Within RPBE on r2SCAN geometries, Si in solid solution in Au [Fm$\bar{3}$m] (remark: the same calculation in r2SCAN missed its lab check on differences between solutes; this route is in doubt) is found to have a Q$_{vac}$ (equilibrium, from the most stable site) of 0.18 eV.
A N atom occupying an O lattice site neighboring an Y atom occupying a La lattice site ($\mathrm{N_{O}}$–$\mathrm{Y_{La}}$) in hexagonal La$_{2}$O$_{3}$ (charge 0, spin 1/2, on the O site with 6 La at a mean 2.73 Å, about Cs symmetry, nucleus: La with 6 O at 2.36 to 2.72 Å and 1 N at 2.71 Å, 2.71 Å from the atom with the most spin, mean of 2 alike) was studied in HSE (remark: the isotropic part lacks core polarization), where its principal ¹³⁹La hyperfine coupling of smallest magnitude equals 8.85 MHz, its middle eigenvalue of the ¹³⁹La hyperfine interaction tensor (ordered by absolute value) equals 10.3 MHz and its largest-magnitude principal value of the ¹³⁹La hyperfine tensor equals 52.6 MHz.
Within PBE0-D3(BJ)//ωB97X-D3(BJ), gaseous LaEt2(OH) (name: diethyl(hydroxo)lanthanum) (remark: not checked against measurements) is found to have an IP_vert of 7.29 eV, an adiabatic IP (cation undergoes rearrangement) of 6.46 eV, an EA_adiab of 0.33 eV and a vertical electron detachment energy of the anion of 0.59 eV.
Within HSE, Pt in an interstitial position ($\mathrm{Pt_{i}}$) in corundum (Al$_{2}$O$_{3}$) (charge +1, spin 1/2, about C1 symmetry, nucleus: Pt with 5 O at 2.02 to 2.31 Å and 1 Al at 2.19 Å, part of the defect and with the most spin) (remark: transition-metal guests' couplings missed their lab check; much of the isotropic part may be the PAW potential's error; the orbital term is left out, and may be large) is found to have a smallest-magnitude principal ¹⁹⁵Pt HFCC of -1903 MHz, an intermediate-magnitude principal value of the ¹⁹⁵Pt hyperfine tensor of -2062 MHz, a ¹⁹⁵Pt hyperfine A-tensor eigenvalue of greatest magnitude of -2889 MHz and a core-polarisation contribution to the ¹⁹⁵Pt Fermi-contact hyperfine constant of -1373 MHz.
A F atom occupying an O lattice site neighboring a Mg atom occupying a Ti lattice site ($\mathrm{F_{O}}$–$\mathrm{Mg_{Ti}}$) in rutile (O$_{2}$Ti) (charge 0, spin 1/2, about C1 symmetry, nucleus: Ti with 6 O at 1.85 to 2.11 Å, 2.11 Å from the atom with the most spin) was studied in r2SCAN on HSE06 geometries (remark: this charge is never the stable one; in a test radical the isotropic part was over 25% off the all-electron value), where its isotropic hyperfine parameter a for ⁴⁷Ti equals 4.30 MHz and its axial component of the ⁴⁷Ti hyperfine tensor, (A∥ − a$_{iso}$)/2 equals -0.24 MHz.
Within transition-state theory with Eckart tunneling on ωB97M-V//ωB97X-D3(BJ), the gas-phase ligand-exchange reaction RhF$_{6}$ + SiH$_{3}$N(CH$_{3}$)$_{2}$ → Rh(N(CH$_{3}$)$_{2}$)F$_{5}$ + SiH$_{3}$F (remark: not checked against measurements; in ωB97M-V at 300 °C it's limited by collisions, so only an upper bound; needs a change of spin, so may be far slower; overstated, as the saddle lies below the reactants; a path in another spin may be far faster) is found to have a log10(k/k$_{coll}$) at 100 °C, quartet path, high-pressure limit of 0.0, a log10(k/k$_{coll}$) at 200 °C, quartet path, high-pressure limit of 0.0, a log10(k/k$_{coll}$) at 300 °C, quartet path, high-pressure limit of 0.0 and a log10(k/k$_{coll}$) at 400 °C, quartet path, high-pressure limit of 0.0.
An N vacancy (charge +3; 3.4 Å into the GaN from the interface; nearest its centre are Ga at 2.4 Å, Ga at 2.4 Å and Ga at 2.4 Å) in a stack of (1$\bar{1}$00) GaN capped with SiO$_{2}$ was studied in PBEsol on HSE06 geometries (remark: atoms' shifts narrowly missed their lab check; one small model of the interface), where its defect-induced initial-state N 1s binding-energy shift for one atom 3.3 Å from the defect center (lower-valued of 2 site types at that distance) equals 1.30 eV, its defect-induced ΔE$_{B}$(N 1s) (initial state, averaged over 2 atoms 3.3 Å from the defect center, higher of 2 distinct values there) equals 1.44 eV and its defect-induced initial-state ΔE$_{B}$(N 1s) for one atom at a distance of 3.4 Å from the defect center equals 1.40 eV.
Within r2SCAN+rVV10, polar orthorhombic (Pca21) Hf0.5Zr0.5O2 with La on 12.5% of the cation sites and compensating vacancies on 3.12% of the O sites ((111) film at 0% biaxial strain, one quasi-random Hf14Zr14La4O62 cell, lowest unconstrained path found for polarization reversal in 32 formula units) (remark: the saddle is unconfirmed) is found to have a V/N$_{cation}$ at the transition state of 34.82 Å^3 and a calculated band-gap energy (at the transition state) of 4.09 eV.
Within HSE06 on r2SCAN+rVV10 geometries, polar orthorhombic (Pca21) ZrO2 with Sn on 6.25% of the cation sites ((111) film at +2% biaxial strain, one quasi-random Zr30Sn2O64 cell) (remark: not checked against measurements) is found to have a calculated band-gap energy (counting any defect levels) of 5.35 eV.
Within harmonic transition-state theory on rev-vdW-DF2, the decomposition of *HCOOH to *HCO and *OH on CH$_{2}$CHCH$_{2}$-modified Rh(211) (CH$_{2}$CHCH$_{2}$ coverage 2.8 nm⁻²) (supercell area of 1.07 nm²) (remark: this method missed its lab check on clean surfaces' barriers; the layer rearranges into a higher form than its reference, and a lower one may exist; any barrier to entering the layer is left out) is found to have a decadic logarithm of the reactive sticking coefficient at 300 °C in the absence of blocking by the layer of -3.9.
the fragmentation of surface-bound Mo(NH$_{2}$)(CO)$_{5}$ into surface-bound Mo(NH$_{2}$)(CO)$_{4}$ and CO on the (001) face of beta-Mo$_{2}$N terminated by molybdenum and nitrogen was studied in optB88-vdW//rev-vdW-DF2 (remark: the same calculation in rev-vdW-DF2 missed its lab check; only an estimate, as no saddle converged), where its transition-state energy relative to the adsorbed reactant equals 0.10 eV.
Within HSE06 on r2SCAN+rVV10 geometries, Na-Ga co-doped wurtzite ZnO with 8.33% Na and 8.33% Ga on the cation sites (no applied stress, one SQS realization with cell contents Zn$_{40}$Na$_{4}$Ga$_{4}$O$_{48}$) (remark: this method missed its lab check) is found to have a calculated band-gap energy (counting any defect levels) of 2.28 eV.
Within DD-PBE0 on HSE06 geometries, an Al atom occupying a Ga lattice site neighboring a Li atom occupying a Ga lattice site ($\mathrm{Al_{Ga}}$–$\mathrm{Li_{Ga}}$) in wurtzite GaN (charge -1, spin 1/2, about C1 symmetry, nucleus: Al with 4 N at 1.83 to 1.92 Å, part of the defect, 3.87 Å from the atom with the most spin) is found to have a ²⁷Al quadrupolar coupling constant of -6.25 MHz and a N↑ − N↓ in the atom's Voronoi cell of -0.001 electrons.
Within HSE06 on r2SCAN geometries, an O atom (bonded to 2 In and 1 Ga; 3.09 Å from the defect) at interstitial H (charge -1; as a hydroxyl; nearest metals Ga at 2.4 Å, In at 2.8 Å, Ga at 2.9 Å, Ga at 3.1 Å and Ga at 3.4 Å) in amorphous indium gallium oxide with an atomic In:Ga ratio of 1:2 (remark: such values missed their lab check; a learned potential made the glass; metals trap two of the electrons, and in HSE06 such forms are almost never as stable as charge +1) is found to have a nuclear quadrupole coupling constant C_Q of ¹⁷O of 6.49 MHz.
Within HSE, Ru in an interstitial position ($\mathrm{Ru_{i}}$) in 4H-CSi [P6$_{3}$mc] (spin state with total moment 1 μB for defect charge +1 and 0 μB for defect charge 0, metastable form of the defect at charge 0) (remark: one charge is never the lowest (negative U); a lower electronic state was found; such energies were too low in their lab check) is found to have an E$_{opt}$ (vertical), electron photoionization to the conduction band from charge 0 of 1.34 eV and a vertical emission energy for recombination of a valence band hole with the defect in charge state 0 of 1.80 eV.
An O atom (neighbours Ga at 1.82 Å (which has 3 O), Zn at 1.90 Å (4 O), Zn at 1.98 Å (5 O); 5.04 Å from the defect) at an O vacancy (charge +1; the missing O was bonded to 2 Ga and 1 Zn; nearest metals Ga at 1.9 Å, Zn at 2.3 Å, Ga at 2.4 Å, Zn at 3.1 Å and Ga at 3.5 Å) in amorphous In-Ga-Zn oxide (In:Ga:Zn = 1:1:2) was studied in r²SCAN (remark: not checked against measurements; a learned potential made the glass; this form is never the stable one in HSE06), where its ¹⁷O isotropic hyperfine coupling constant equals -46.5 MHz, its ¹⁷O hyperfine principal value (smallest in magnitude) equals -36.3 MHz, its intermediate-magnitude principal value of the ¹⁷O hyperfine tensor equals -36.5 MHz and its principal ¹⁷O hyperfine coupling constant of largest magnitude equals -66.8 MHz.
Within r2SCAN with HSE06 band edges, P in an interstitial position ($\mathrm{P_{i}}$) in O$_{4}$SnZn$_{2}$ [P4$_{1}$22] (μ$_{i}$ = μ$_{i}$(pure element) for every species) (remark: a lower state may be missing; an unsure finite-size correction; not checked against measurements) is found to have a formation energy with the Fermi level at midgap of -0.87 eV and a preferred defect charge q with the electron chemical potential at mid-gap of 5 e.
the gas-phase abstraction Ir(EtCp)(CO)2 + CH$_{3}$ → Ir(cyclo[C(CHCH$_{3}$)CHCHCHCH])(CO)$_{2}$ + CH$_{4}$ was studied in ωB97M-V//ωB97X-D3(BJ), where its Eckart-barrier tunneling enhancement factor at the highest saddle point at 100 °C equals 7.5, its Eckart-barrier tunneling enhancement factor at the highest saddle point at 200 °C equals 3.3, its Eckart-barrier tunneling enhancement factor at the highest saddle point at 300 °C equals 2.2 and its Eckart-barrier tunneling enhancement factor at the highest saddle point at 400 °C equals 1.8.
Within HSE, a Re atom occupying an Al lattice site ($\mathrm{Re_{Al}}$) in YAG (Al$_{5}$O$_{12}$Y$_{3}$) [Ia$\bar{3}$d] (Wyckoff 16a site, 6-fold coordinated by O, mean neighbour distance 1.92 Å) is found to have a nearest-neighbour distance d$_{NN}$ of Re (neighbour: O), charge +4 of 1.86 Å, a Re off-site displacement, q = +4 of 0.00 Å, a nearest-neighbour distance d$_{NN}$ of Re (neighbour: O), charge +3 of 1.89 Å, a Re off-site displacement, q = +3 of 0.00 Å, a nearest-neighbour distance d$_{NN}$ of Re (neighbour: O), charge +2 of 1.93 Å and a Re off-site displacement, q = +2 of 0.00 Å.
an O vacancy near the interface of HfO2/SiO2 on Si(001) (0.9 Å into the amorphous HfO2 from interface 3, the second interface of SiO2 with HfO2, at a site bonded to 2 Hf + 1 Si) was studied in HSE (remark: one site in one model), where its total spin magnetization in charge state 0 equals 0.00 μ_B and its shortest Si-Hf internuclear distance across the vacancy with the defect in charge state 0 equals 3.13 Å.
Within r2SCAN on HSE06 geometries, a Ca atom occupying a Ga lattice site neighboring a Fe atom occupying a Ga lattice site ($\mathrm{Ca_{Ga}}$–$\mathrm{Fe_{Ga}}$) in beta-Ga$_{2}$O$_{3}$ (charge -1, spin 5/2, on the Ga site with 6 O at a mean 2.00 Å and the Ga site with 6 O at a mean 2.00 Å, about C1 symmetry, nucleus: O with 2 Ga at 1.83 to 1.97 Å, 1 Fe at 2.07 Å and 1 Ca at 2.31 Å, 2.07 Å from the atom with the most spin) (remark: in a test radical the isotropic part was over 25% off the all-electron value) is found to have an a$_{iso}$(¹⁷O) of -13.2 MHz and a ¹⁷O anisotropic HFCC A$_{aniso}$ (A∥ = A$_{iso}$ + 2A_aniso) of -2.45 MHz.
An Ir atom occupying an Al lattice site ($\mathrm{Ir_{Al}}$) in AlAs$_{4}$In$_{3}$ [P$\bar{4}$3m] (ordered alloy) was studied in HSE, where its lowest stable charge state q equals -1 e.
Within PBEsol on HSE06 geometries, a P atom occupying a Si lattice site neighboring an O monovacancy ($\mathrm{P_{Si}}$–$\mathrm{V_{O}}$) in O$_{4}$SiZr [I4$_{1}$/amd] (spin-1/2 center with charge 0, near-Cs symmetry) is found to have a summed spin population Σρ(O) of 0.23 electrons, a summed spin population Σρ(P) of 0.10 electrons, a summed spin population Σρ(Si) of 0.02 electrons and a summed spin population Σρ(Zr) of 0.65 electrons.
a single Nb adatom at a close-packed step of Ta(110) was studied in GGA-PBEsol (remark: the same calculation in r2SCAN+rVV10 missed its lab check on metal adatoms), where its adsorption energy at the step foot, relative to the free atom (negative = bound) equals -7.600 eV.